alpha-Al2O3 [R-3c, No. 167], Cu_i, charge +2, spin 1/2, about Ci symmetry, nucleus: O with 4 Al at 1.91 to 2.07 Å and 1 Cu at 1.93 Å, 1.93 Å from the atom with the most spin, mean of 4 alike by DD-PBE0 on HSE06 geometries → isotropic hyperfine parameter a for ¹⁷O -33.1 MHz, electron–nuclear dipolar coupling constant T for ¹⁷O (A∥ = A_iso + 2T) -13.1 MHz, ¹⁷O NQCC 2.32 MHz, integrated spin magnetization in the atom's Voronoi volume 0.066 electrons
4H-SiC [P63mc, No. 186], F_C, 4H polytype, charge 0, spin 1/2, on the quasi-cubic site of C, about Cs symmetry, nucleus: Si with 4 C at 1.88 to 1.89 Å, 2.87 Å from the atom with the most spin, mean of 2 alike by DD-PBE0 on HSE06 geometries → integrated spin magnetization in the atom's Voronoi volume 0.008 electrons
bare Ru(0001) vs. methylated a-SiO2 as a SiOCH model (2.8 nm⁻² Si-CH3, 1.4 nm⁻² OH), initial uptake of bis(2,4-dimethylpentadienyl)ruthenium after the inhibitor (dimethylamino)trimethylsilane (100 Pa; a layer with a one-molecule gap in each cell wherever it stays, which leaves SiOCH with none), precursor gas at 10 Pa by transition-state theory on optB88-vdW//r2SCAN+rVV10 (no better than guessing on published processes) (remark: r2SCAN+rVV10 missed its lab check on sticking probabilities; first steps on ideal surfaces, not a film's selectivity; one patch of a glass that a learned potential made; the slab may have a lower form; this approach missed its lab check on selectivity; uptake on Ru(0001) may be too high; uptake on SiOCH may be too low) → log10 of the ratio of the uptake rate on Ru(0001) to that on SiOCH at 150 °C 7.7, log10 of the ratio of the uptake rate on Ru(0001) to that on SiOCH at 250 °C 7.0, log10 of the ratio of the uptake rate on Ru(0001) to that on SiOCH at 350 °C 6.6
CuAu-ordered GaAlAs2, Co_Al, ordered alloy by DD-RSH-CAM → r_min(Co–As), charge state q = 0 2.46 angstrom, off-center displacement of Co (charge state 0) 0.00 angstrom, r_min(Co–As), charge state q = -1 2.47 angstrom, off-center displacement of Co (charge state -1) 0.01 angstrom
t-HfO2:In (P42/nmc) with 6.25% In on the cation sublattice and 1.56% charge-compensating V_O on the O sublattice, εxx = εyy = 0% referred to the polar phase's (111) plane, this phase's own lowest-energy orientation, one SQS realization, Hf30In2O63 by DFT (PBEsol) (remark: the same calculation in r2SCAN+rVV10 missed its lab check; the tetragonal cell is distorted, and is tetragonal only on average) → mean static dielectric constant at fixed strain 30.8, static κ normal to the film at fixed strain, fourfold axis about 55° off the film normal 32.3, lowest principal static κ at fixed strain 20.2, median principal value of the static relative permittivity tensor, constant strain 34.0, highest principal component of the static clamped-strain permittivity 38.2
gaseous Mo(CH3C(CH2)(CH3)N)((CH3)3CN)(N(CH3)2)2 by ωB97M-V//ωB97X-D3(BJ) (remark: a species has a lower, rearranged form) → 2S + 1 of the lowest-energy spin state 2
scission of surface-bound CCHCHC into surface-bound CHCHC and a carbon adatom on Ru(10-11) by optB88-vdW//rev-vdW-DF2 (remark: the same calculation in rev-vdW-DF2 missed its lab check) → energy barrier for the surface reaction from the adsorbed initial state 1.41 eV
α-quartz SiO2 [P3221], Y on Si's site, charge 0, spin 1/2, about C1 symmetry, nucleus: Si with 4 O at 1.60 to 1.67 Å, 1.67 Å from the atom with the most spin by r2SCAN on HSE06 geometries → integrated spin magnetization in the atom's Voronoi volume -0.007 electrons
polar orthorhombic ZrO2 whose cation sites are 12.5% La and 6.25% Ce, with 3.12% of the O sites vacant to compensate, σ = 0, Zr26La4Ce2O62 SQS (one configuration), monodomain, direction 1 = longest axis, direction 3 = +P defined from the fluorite structure by HSE06 hybrid DFT (remark: not checked against measurements; the polar phase is strongly distorted) → e33 -0.77 C/m², e31 -0.96 C/m², e32 -0.95 C/m², e15 0.11 C/m², e24 0.46 C/m²
V_O near the SiO2/Si3N4 interface, z = 0.2 Å into a-Si3N4 (z = 0 at interface 1), bonding neighbors: 2 Si by HSE06 hybrid DFT (remark: one site in one model; one charge is only metastable; the glass itself may hold the carrier; the defect moves or rebonds away from this site; this method missed its lab check; includes rebonding) → vertical transition level relative to the a-Si3N4 valence band maximum, q = +1 → 0 3.32 eV, ionic relaxation energy in charge state 0 after a vertical transition from charge state +1 4.13 eV, total mass-weighted displacement, +1/0 20.6 amu^½ Å
solid C15H30N3O6Sb (SMILES CCN(CC)C(=O)[O][Sb]([O]C(=O)N(CC)CC)[O]C(=O)N(CC)CC), molecular solid, R-3, 2 f.u. per primitive cell by rev-vdW-DF2 → ρ 1.580 g/cm³, lattice constant a 14.421 Å, lattice constant c 16.459 Å
breakdown of Pt(CH2CHCH2)(CH2CCH2) already adsorbed on platinum (111) into Pt(CH2CHCH2)* and CH2CCH2* by RPBE//rev-vdW-DF2 (remark: this method puts whole depositions too far uphill) → reaction energy relative to isolated adsorbed species, without coadsorbate interactions -0.07 eV
polar orthorhombic (Pca21) Hf0.25Zr0.75O2 with Ce on 6.25% of the cation sites, σ = 0, Zr23Hf7Ce2O64 SQS (one configuration), monodomain, direction 1 = longest axis, direction 3 = +P defined from the fluorite structure by DFT-LDA (remark: not checked against measurements) → stiffness matrix element C44 86 GPa, stiffness matrix element C55 90 GPa, stiffness matrix element C66 126 GPa
gaseous [Ga(iBu)3]2 by PBE0-D3(BJ) → d(Ga-C), centre to ligand 1.975 angstrom, IAO partial charge of the central Ga atom 0.79 e, QTAIM charge on the central Ga 1.27 e, distance between the two central atoms 3.573 angstrom
gaseous InF3(NHMe2), name: (dimethylamine)trifluoroindium by ωB97M-V//ωB97X-D3(BJ) → proportion of N 2p character in the vertically ionised molecular orbital 49 %, proportion of F 2p character in the vertically ionised molecular orbital 20 %, proportion of H 1s character in the vertically ionised molecular orbital 15 %, proportion of C 2p character in the vertically ionised molecular orbital 9 %, RMS radius of the vertically ionized orbital 1.9 angstrom
the gas-phase reaction ReI5 → ReI4 + I by a collision-limit estimate on ωB97M-V//PBE0-D3(BJ) (remark: not checked against measurements; unsure, as CCSD(T) disagrees; a ground state's spin is unsure) → log10 of an upper bound on the high-pressure rate constant in s⁻¹ at 200 °C 5.8, log10 of an upper bound on the high-pressure rate constant in s⁻¹ at 300 °C 7.8, log10 of an upper bound on the high-pressure rate constant in s⁻¹ at 400 °C 9.2